Simulation summary

Formula; Symmetry; System; Method; Remark; E_vac − EF [eV]
Sc₆Ga₂N (scandium gallium nitride); Fm3̄m, #225; (1 1 1) slab, film 10.0 angstroms in thickness; HSEsol; -; 3.88
Y-Cu-Ga compound Y₂CuGa; -; slab model of the (110) surface, slab thickness of about 7 Å; r2SCAN meta-GGA; -; 3.70
Rh-Co-Al compound Rh₂CoAl; -; slab model of the (112̄0) surface, roughly 8 Å in thickness, outermost Al sites occupied by Pt; HSE12; doubtful; 4.50
CeRuSn; C2/m; (001) surface, 9.6 Å film; r²SCAN+SOC; -; 4.14
Ca₂Sc₂Sb₂P(1 0 0) slab; I4/mmm, #139; film 9.7 angstroms in thickness; SG4; -; 3.02
Ti-V compound TiV₂; -; slab model of the (101̄0) surface, roughly 13 Å in thickness, outermost V sites occupied by Ta; optB88-vdW; -; 3.64
Zr₂PtGe (zirconium platinum germanide); P2₁/m, #11; (1 0 0) slab, film 10.2 angstroms in thickness; vdW-DF3-opt1; -; 4.04
Ta₃C₂ (tantalum carbide); R3̄c, #167; (101̄1) slab, film 6.7 angstroms in thickness; MS-B86bl; -; 3.48
MnNiSe₂ (manganese nickel selenide); P3̄m1, #164; (101̄0) slab, film 9.4 angstroms in thickness; GGA-PBEsol; -; 4.99
Mn-Fe compound MnFe₄; Fmmm, #69; (0 1 0) slab, film 5.9 angstroms in thickness; r2SCAN meta-GGA; doubtful; 4.89
Mg2ScSn3; Cmmm; (100) surface, 4.5 Å film; GGA-PBEsol; -; 3.83
PtNb₂Se₆ (platinum niobium selenide); C2/m, #12; two-dimensional (2D) nanosheet, thickness of 2 layers; rVV10; -; 5.23
Ta-Mo compound Ta₅Mo; Cmmm, #65; (0 1 0) slab, film 20.8 angstroms in thickness; N12; -; 4.53
Ni2Sn3; -; (0001) film, about 11 Å thick, with Au for the outermost Ni; HSE12; -; 4.20
Pt-Pd-Cu compound PtPd₃Cu₃; R3̄, #148; (0001) slab, film 8.7 angstroms in thickness; GGA-PBEsol; -; 5.34
Ba₂InTe₄ (barium indium telluride); P2₁/m, #11; (1 0 0) slab, film 7.8 angstroms in thickness; HISS; doubtful; 4.75